DFT results

formula, space group, system, method, remark, result
hydroxylated hexagonal La2O3(0001) (10.0 OH/nm²), -, "surface O atom (bonded to 3 La, and to In of the adsorbate; 0.8 Å below the adsorbate-free surface's top heavy atom) beside the adsorbed product of the step O-H* + InMe3 → O-InMe2* + CH4, adsorbate coverage of 0.83 per nm²", r²SCAN on r²SCAN+rVV10 geometries, "one of several forms of this termination; the surface is metastable, as it has a lower form; the product may have lower forms", Bader charge of O (ground state) -1.34 e
m-HfO2(010) between two Mo(110) contacts (5.6 extra O/nm²), -, O atom (bonded to 1 Al at 2.06 Å and 3 Hf at 2.08 to 2.23 Å; bonded to the added Al; 4.4 Å into the monoclinic HfO2(010) from the electrode's outer plane) at Al on Hf's site (3.3 Å into the monoclinic HfO2(010) from the electrode's outer plane) in a stack, r²SCAN, one small model of the interface; atoms move off their sites, Bader charge of O (ground state) -1.44 e; gain of electrons on the atom with a core hole (in the bands within about 1 eV of the Fermi level) 0.00
hydroxylated m-HfO2(-111) with terminal and bridging OH coverages of 2.3 and 2.3 nm⁻², -, "surface O atom (bonded to H and Hf, and to Zn of the adsorbate; 0.2 Å above the adsorbate-free surface's top heavy atom) beside the adsorbed product of the step O-ZnEt* + H2O → O-Zn(OH)* + C2H6 (earlier: ZnEt2 binds at O-H and loses Et as C2H6), adsorbate coverage of 0.76 per nm²", r²SCAN on r²SCAN+rVV10 geometries, the product may have lower forms, "Bader charge of O (ground state) -1.31 e; Bader charge of O (with the core hole, counting its charge) -0.85 e"
"TiO2(001) (anatase, hydroxylated, terminal OH at 4.7 nm⁻²)", -, "surface O atom (bonded to H, and to C of the adsorbate; accepting an H bond from O, donating an H bond to O; 1.4 Å above the adsorbate-free surface's top heavy atom) beside reacted butanal (turned into C4H9O2 (with OH from the slab, on Ti)), adsorbate coverage of 0.78 per nm²", r²SCAN on r²SCAN+rVV10 geometries, the real surface's full reconstruction is left out; other products may be lower, "Bader charge of O (ground state) -1.21 e; Bader charge of O (with the core hole, counting its charge) -0.74 e"
hydroxyl-covered β-Ga2O3(010) slab with 5.8 terminal and 5.8 bridging OH per nm² of surface, -, "surface O atom (bonded to 2 Ga, and to Al of the adsorbate; 1.8 Å below the adsorbate-free surface's top heavy atom) beside the adsorbed product of the step O-H* + AlMe2(OiPr) → O-AlMe(OiPr)* + CH4, adsorbate coverage of 0.73 per nm²", r²SCAN on r²SCAN+rVV10 geometries, the product may have lower forms, "Bader charge of O (ground state) -1.40 e; Bader charge of O (with the core hole, counting its charge) -0.82 e"
cubic O3Y2, -, "complex of Zr substituting for Y and Al substituting for Y, charge state +1, on the Y site with 6 O neighbors at 2.28 Å and the Y site with 6 O neighbors at 2.25–2.33 Å", r²SCAN, -, Bader charge of O (one atom 3.1 Å from the defect's centre) -1.44 e; Bader charge of O (one atom 3.6 Å from the defect's centre) -1.55 e; Bader charge of Y (one atom 3.9 Å from the defect's centre) 2.22 e; Bader charge of O (mean over 2 atoms 4.0 Å from the defect's centre) -1.45 e; Bader charge of Y (one atom 4.2 Å from the defect's centre) 2.21 e; Bader charge of Y (one atom 4.6 Å from the defect's centre) 2.20 e
amorphous HfO2 between Ti3AlC(001) electrodes, -, "O atom (bonded to 1 Ti at 2.04 Å, 2 Hf at 2.12 to 2.20 Å and 1 La at 2.51 Å; bonded to the added La; 2.1 Å into the amorphous HfO2 from the electrode's outer plane) at La on Hf's site (2.7 Å into the amorphous HfO2 from the electrode's outer plane) in a stack", r²SCAN, one small model of the interface; the stack's own moments are left out, Bader charge of O (ground state) -1.41 e; gain of electrons on the atom with a core hole (in the bands within about 1 eV of the Fermi level) -0.01
rhombohedral AlLaO3, "R-3c, #167", "Hf substituting for Al, charge +1, atom: O with 1 Al at 1.85 Å, 1 Hf at 2.02 Å and 4 La at 2.53 to 3.01 Å, 2.0 Å from the defect", r²SCAN, -, Bader charge of O (ground state) -1.45 e; change in the Bader charge of O (from the perfect crystal) 0.10 e
α-quartz GeO2, -, "complex of a vacant Ge site and F substituting for O, charge -3, atom: O with 2 Ge at 1.75 to 1.90 Å, part of the defect", r²SCAN, -, Bader charge of O (ground state) -1.23 e; change in the Bader charge of O (from the perfect crystal) 0.03 e
α-cristobalite SiO2(101) with 4.9 single silanols per nm², -, "O atom (in C3H11AlNO3; bonded to H and O; accepting an H bond from O) of the adsorbed product of the step O-AlH2(NMe3)* + O3 → O-AlH(NMe3)(OOOH)* (earlier: AlH3(NMe3) binds at O-H and loses H as H2), coverage 0.61 per nm²", r²SCAN on r²SCAN+rVV10 geometries, the product may have lower forms, Bader charge of O (ground state) -0.63 e
antiferrodistortive O3SrTi, -, "Au substituting for Ti, charge state -1", r²SCAN, -, Bader charge of O (mean over 4 atoms 2.0 Å from the defect's centre) -1.18 e; Bader charge of O (mean over 2 atoms 2.3 Å from the defect's centre) -1.20 e; Bader charge of Sr (mean over 8 atoms 3.4 Å from the defect's centre) 1.62 e; Bader charge of Ti (one atom 3.9 Å from the defect's centre) 2.28 e; Bader charge of Ti (mean over 2 atoms 4.0 Å from the defect's centre) 2.25 e
c-In2O3, -, "complex of Ti substituting for In and Ga substituting for In, charge +1, on the In site with 6 O at 2.13 to 2.23 Å, atom: O with 1 Ti at 1.86 Å and 2 In at 2.21 to 2.26 Å, 1.9 Å from the defect", r²SCAN, -, Bader charge of O (ground state) -1.22 e; change in the Bader charge of O (from the perfect crystal) 0.07 e
monoclinic ZrO2, P21/c, "Al on Zr's site next to C on O's site, charge +3, on the O site with 3 Zr at 2.05 to 2.16 Å", r²SCAN, -, "Bader charge of O (mean over 2 atoms 1.9 Å from the defect's centre) -1.29 e; Bader charge of O (mean over 2 atoms 2.4 Å from the defect's centre) -1.44 e; Bader charge of O (mean over 2 atoms 2.7 Å from the defect's centre) -1.44 e; Bader charge of Zr (one atom 3.1 Å from the defect's centre) 2.63 e; Bader charge of O (mean over 2 atoms 3.2 Å from the defect's centre) -1.31 e; Bader charge of O (one atom 3.6 Å from the defect's centre, the lower in value of 2 sorts there) -1.37 e"
clean TiN(100), -, "O atom (in CO; bonded to C) of the adsorbed product of the step CCTBA → CO* + C11H10Co2O5* (CCTBA dissociates at its Co-C bond), adsorbate coverage of 0.86 per nm²", r²SCAN on r²SCAN+rVV10 geometries, the product may have lower forms, "Bader charge of O (ground state) -1.12 e; Bader charge of O (with the core hole, counting its charge) -0.73 e; adsorbate's gain of Bader electrons with the core hole (which overstates the charge transfer) 1.05"
a-HfO2 between two TiN(111) contacts (5.2 extra O/nm²), -, O atom (bonded to 3 Hf at 2.03 to 2.11 Å; 3.6 Å into the amorphous HfO2 from the electrode's outer plane) in a stack, r²SCAN, "one small model of the interface; the stack has a lower, rebuilt form", Bader charge of O (ground state) -1.35 e; gain of electrons on the atom with a core hole (in the bands within about 1 eV of the Fermi level) 0.00
clean In0.5Ga0.5As(110), -, "O atom (bonded to Ru) of intact adsorbed RuO4, adsorbate coverage of 0.69 per nm²", r²SCAN on r²SCAN+rVV10 geometries, the alloy is an ordered stand-in; a bond of the surface opens, Bader charge of O (ground state) -0.60 e
clean Cu2O(111), -, "surface O atom (bonded to 3 Cu, and to Si of the adsorbate; 0.1 Å above the adsorbate-free surface's top heavy atom) beside reacted Si(nPr)Cl3 (split into C3H7Cl2Si (on Cu and O) and Cl (on Cu)), adsorbate coverage of 0.81 per nm²", r²SCAN on r²SCAN+rVV10 geometries, "another termination may be more stable; the surface is metastable, as it has a lower form; includes a rearrangement of the slab; other products may be lower", "Bader charge of O (ground state) -1.43 e; Bader charge of O (with the core hole, counting its charge) -0.90 e"
rock-salt MgO, -, "complex of B substituting for Mg and B substituting for Mg, charge state +2", r²SCAN, -, Bader charge of O (mean over 2 atoms 3.9 Å from the defect's centre) -1.66 e; Bader charge of Mg (mean over 2 atoms 4.1 Å from the defect's centre) 1.66 e
HfO4Zr, "Pc, #7", "complex of the O self-interstitial and Ta substituting for Hf, ferroelectric orthorhombic phase with alternating (001) planes of Hf and Zr, q = -1", r²SCAN, -, Bader charge of O (one atom 4.7 Å from the defect's centre) -1.30 e; Bader charge of O (one atom 4.9 Å from the defect's centre) -1.35 e; Bader charge of Hf (one atom 5.1 Å from the defect's centre) 2.67 e; Bader charge of O (one atom 5.3 Å from the defect's centre) -1.29 e; Bader charge of Zr (one atom 5.5 Å from the defect's centre) 2.66 e; Bader charge of O (one atom 6.0 Å from the defect's centre) -1.33 e
"hydroxylated α-Al2O3(0001), with 15.3 bridging OH per nm²", -, "surface O atom (bonded to H, and to Ta of the adsorbate; donating an H bond to O; 1.1 Å above the adsorbate-free surface's top heavy atom) beside reacted TaBr5 (turned into Br5HOTa (with OH from the slab, with no bond to the surface)), coverage 0.73 per nm²", r²SCAN on r²SCAN+rVV10 geometries, other products may be lower, "Bader charge of O (ground state) -1.27 e; Bader charge of O (with the core hole, counting its charge) -0.82 e"
bare Cu(111), -, "O atom (bonded to C and Si) of intact adsorbed SiMe(OMe)3, coverage 1.14 per nm²", r²SCAN on r²SCAN+rVV10 geometries, "the hole is probably overscreened in this small cell; a charge-transfer final state, so the main line may lie higher", "Bader charge of O (with the core hole, counting its charge) -0.81 e; adsorbate's gain of Bader electrons with the core hole (which overstates the charge transfer) 0.43"
CoSi2, "Fm-3m, #225", "cleavage through a sheet of O on Si sites in the (111) plane, CaF2-type structure, coverage 2.05 O nm⁻² or 1 per 4 2D primitive cells, neutral supercell, fracture between atomic layers separated by 1.53 Å, both surfaces Si-terminated, reference with O already in the crystal", r²SCAN, r2SCAN probably overstates the clean faces' magnetism, Bader charge of O -1.39 e; shortest O-Si distance 1.667 Å; expansion normal to the sheet -0.02 Å
"(0001)-oriented wurtzite-phase ZnO, surface-hydroxylated to 5.6 bridging OH groups/nm²", -, "O atom (in C2H3O2; bonded to C, and to Zn of the surface; one of 2 alike) of the adsorbed product of the step OH* + AcOH → OAc* + H2O, adsorbate coverage of 0.92 per nm²", r²SCAN on r²SCAN+rVV10 geometries, the slab has an unscreened polarization field; the product may have lower forms, "Bader charge of O (ground state) -1.25 e; Bader charge of O (with the core hole, counting its charge) -0.73 e; adsorbate's gain of Bader electrons with the core hole (which overstates the charge transfer) 0.19"
(2×2)-O_fcc/Ir(111) at θ_O = 0.25, -, "O atom (bonded to H and C; donating an H bond to O) of intact adsorbed EtCOOH, adsorbate coverage of 0.98 per nm²", r²SCAN on r²SCAN+rVV10 geometries, "at best metastable, as a reacted form is lower", "Bader charge of O (ground state) -1.22 e; Bader charge of O (with the core hole, counting its charge) -0.76 e; adsorbate's gain of Bader electrons with the core hole (which overstates the charge transfer) 0.44"
zircon (O4SiZr), -, "complex of a H interstitial defect and P substituting for Si, charge state -2", r²SCAN, -, "Bader charge of O (one atom 1.8 Å from the defect's centre, the lower in value of 2 sorts there) -1.40 e; Bader charge of O (one atom 1.8 Å from the defect's centre, the higher in value of 2 sorts there) -1.32 e; Bader charge of O (one atom 2.1 Å from the defect's centre) -1.43 e; Bader charge of O (one atom 2.3 Å from the defect's centre) -1.19 e; Bader charge of O (one atom 2.8 Å from the defect's centre) -1.49 e; Bader charge of O (one atom 2.9 Å from the defect's centre) -1.49 e"
amorphous Al2O3 between W(110) electrodes with 6.2 more O per nm², -, O atom (bonded to 3 Al at 1.77 to 1.94 Å; 1.5 Å from the defect's centre; 5.0 Å into the amorphous Al2O3 from the electrode's outer plane) at an O vacancy (3.8 Å into the amorphous Al2O3 from the electrode's outer plane) in a stack, r²SCAN, "one small model of the interface; the stack has a lower, rebuilt form; includes a wider rearrangement of the stack; a lower structure may be missing", Bader charge of O (ground state) -1.73 e
clean p(2×2)-reconstructed Si0.5Ge0.5(100) surface with asymmetric dimers, -, "O atom (in C5MoO5; bonded to C; one of 5 alike) of reacted Mo(CO)6 (split into C5MoO5 (on Ge and Si) and CO (on Si)), adsorbate coverage of 0.82 per nm²", r²SCAN on r²SCAN+rVV10 geometries, one random arrangement of the alloy; other products may be lower, Bader charge of O (ground state) -1.17 e; range of the initial-state O 1s shifts over the like atoms (highest less lowest) 0.22 eV
adsorbate-free Al (111) facet, -, "O atom (in C6H5CoO; bonded to C) of the adsorbed product of the step CoCp(CO)2 → Co(C5H5)(CO)* + CO*, adsorbate coverage of 0.91 per nm²", r²SCAN on r²SCAN+rVV10 geometries, the product may have lower forms, "Bader charge of O (ground state) -1.20 e; Bader charge of O (with the core hole, counting its charge) -0.77 e; adsorbate's gain of Bader electrons with the core hole (which overstates the charge transfer) 0.80"